Calculated properties

crystal & symmetry & functional & remark & result \\
\hline
cadmium mercury telluride (CdHg$_{5}$Te$_{6}$) & Pm & PBE & without LO-TO splitting & highest Γ-point phonon frequency 136 cm^-1 \\
Ga$_{2}$AlP$_{2}$As & P3m1 & BLYP & - & theoretical min. direct gap 1.324 eV \\